CuMg2AlTe4 (I-4) (wavelength: 355, thickness: 2000, diameter: 80, bias: 5, gap: HSE06, bands: semilocal) was studied in a photodiode's simulation (drift-diffusion, with HSE06's gap and AMSET on r2SCAN's bands), where its photodiode bandwidth equals 11.56 GHz, its quantum efficiency at 355 nm equals 100 %, its bandwidth-efficiency product equals 11.56 GHz and its saturation current density equals 696.8 A/cm². SbS (#164) (temperature: 300, doping: 20) was studied in r2SCAN, where its complexity factor with 10²⁰ electrons per cm³ at 300 K equals 1.5, its complexity factor with 10²⁰ holes per cm³ at 300 K equals 2.4 and its two-signed Seebeck coefficient at 300 K equals 0.0 μV/K. the zinc indium tin oxide ZnIn22SnO32 (#111) was studied in PBEsol, where its bulk modulus equals 136 GPa. SrZnOTe (R3m) (carriers: holes) was studied in PBEsol, with HSE06's band energies, where its hole mobility from full matrix elements, along the best axis equals 110 cm²/(V s), its hole mobility in the basal plane, where the crystal is tetragonal, trigonal or hexagonal equals 110 cm²/(V s), its hole mobility along c, where the crystal is tetragonal, trigonal or hexagonal equals 8 cm²/(V s), its weighted hole mobility, the mobility times the density-of-states mass to the power 3/2 equals 36 cm²/(V s), its momentum relaxation time of holes equals 15 fs and its size of the Seebeck coefficient with 10¹⁸ holes per cm³, by that model equals 390 μV/K. Within r2SCAN+U+rVV10, scacchite (manganese(II) chloride) (#166) is found to have a volume of 22.9 Å³ per atom. Within r2SCANh, the thallium iron sulfide Tl3FeS4 (#5) is found to have a band gap by r2SCANh of 1.72 eV and an excess of the least direct gap over the band gap by r2SCANh of 0.07 eV. Within HSE06, aluminum chloride (#214) is found to have a computed band gap of 6.51 eV. LiYMgWN4 (P21/c) was studied in a symmetry test for piezoelectricity, where its largest harvesting figure e31,f²/ε equals 0.0 GPa, its hydrostatic piezoelectric coefficient equals 0.0 pC/N, its largest piezoelectric shear coefficient equals 0.0 pC/N and its largest coupling of a shear thickness vibration equals 0.0 %. Within r2SCAN, the (301) surface of strontium aluminum tungsten oxide Sr4Al6WO16 (#82) (remark: perhaps lowered by a distortion) is found to have a surface energy of 1.32 J/m². vanadium(III) oxychloride (#87) was studied in r2SCAN+U (remark: the magnetic order is undecided), where its net magnetic moment equals 0.67 μB per atom. Within r2SCAN+rVV10, RhSr3H4O (#123) is found to have a volume of 14.4 Å³ per atom. Within r2SCANh, NaTiOF3 (P21/c) is found to have an electronic permittivity of 2.77, a lowest optical vibration at Γ of 18 cm⁻¹ and a highest vibration at Γ, with the longitudinal shift of 1006 cm⁻¹. Within r2SCAN+U+rVV10, spinel zinc cobaltite is found to have a formation energy of -1.43 eV per atom. Within r2SCAN, zinc metaborate (#82) (temperature: 300) is found to have a lattice thermal conductivity along c at 300 K by the Boltzmann equation in r2SCAN of 28.48 W/(m K). The (001) surface of Mo8B3 (P4) was studied in r2SCAN, where its surface energy equals 2.77 J/m². Within linear response in r2SCAN, the yttrium zirconium nitride YZr2N3 (#139) (spin-orbit: if heavy) is found to have an electron-phonon coupling λ of 0.83.